First-principles data

hydrogenated amorphous silicon carbonitride (SiCN:H) with 21% H (modelled as Si46N32C26H28), reaction Si-N + H2O → Si-OH + H-N of one molecule with one Si-N bond, at one 1.79 Å bond picked as typical, with the attacked Si bonded to 4 N, and the leaving N to 3 Si at angles of 115° and 124° to the bond / PBE0-D3(BJ) on r2SCAN+rVV10 geometries (remark: the glass is a bond-switching model; this glass's gap and easiest reactions may be those of defects) / calculated gap of the cell at Γ (before the molecule comes): 4.65 eV / calculated gap of the cell at Γ (with the molecule beside it, before it reacts): 4.77 eV / calculated gap of the cell at Γ (at the transition state): 4.63 eV / calculated gap of the cell at Γ (in the product): 4.53 eV
amorphous Zn2SiO4, reaction Zn-O + H2O → Zn-OH + H-O of one molecule with one Zn-O bond, at one 1.93 Å bond picked for a low transition state, with the attacked Zn bonded to 4 O, and the leaving O to 1 Si and 2 Zn at angles of 107° and 117° to the bond / PBE0-D3(BJ) on r2SCAN+rVV10 geometries (remark: a learned potential made the glass; the attacked bond doesn't fully break) / calculated gap of the cell at Γ (at the transition state): 4.91 eV / calculated gap of the cell at Γ (in the product): 4.93 eV
glassy Ta3N5, reaction Ta-N + H2O → Ta-OH + H-N of one molecule with one Ta-N bond, one scissile bond of 2.06 Å selected for a low-lying transition state, with 6 N around the target Ta and 3 Ta around the leaving N, whose other bonds are at 103° and 119° to it / r2SCAN+rVV10 (remark: a learned potential made the glass) / calculated gap of the cell at Γ (before the molecule comes): 1.68 eV / calculated gap of the cell at Γ (with the molecule beside it, before it reacts): 1.64 eV
carbon-doped oxide (SiCOH) with one CH3 per Si (amorphous Si22C22O33H66 model), reaction Si-CH3 + HCl → Si-Cl + CH4 of one molecule with one Si-CH3 bond, at a typical Si–C linkage of 1.84 Å, target Si bonded to 3 O and 1 C, leaving C to 3 H and 1 Si, with Si–C–X angles of 111°, 111° and 111° / r2SCAN+rVV10 (remark: the glass is a bond-switching model) / calculated gap of the cell at Γ (before the molecule comes): 5.89 eV / calculated gap of the cell at Γ (with the molecule beside it, before it reacts): 5.97 eV / calculated gap of the cell at Γ (at the transition state): 4.77 eV / calculated gap of the cell at Γ (in the product): 6.01 eV